DFT results

tetragonal AgInSe2 / rMGGAC (remark: doubtful: the run may have ended in a false, metastable or unconverged electronic or spin state) / median energy of optical excitations 5.531 eV
Al2As6GaIn3 (Cm, monoclinic), under biaxial strain of +1.2% in the (001) plane / HSE06 hybrid DFT / computed bandgap 1.11 eV
AsB4BiSb2 (Amm2, orthorhombic), under biaxial strain of -0.8% in the (001) plane / HSE06 hybrid DFT / strong-absorption onset (α = 10 μm⁻¹) 3.311 eV / power reflection coefficient at 589 nm 29.24 % / refractive index at 589 nm 3.355 / extinction coefficient κ (λ = 589 nm) 0.025 / refractive index at 193 nm 2.441 / extinction coefficient κ (λ = 193 nm) 3.235
HfNi8 (I4/mmm, tetragonal) / MACE-MPA-0 (machine-learned potential) / arithmetic mean of the Voigt and Reuss shear moduli 77.24 GPa / Young's modulus (Voigt–Reuss–Hill average) 202.9 GPa / elastic stiffness coefficient c11 301.0 GPa / elastic stiffness coefficient c12 92.08 GPa / elastic stiffness coefficient c13 147.2 GPa / elastic stiffness coefficient c33 261.1 GPa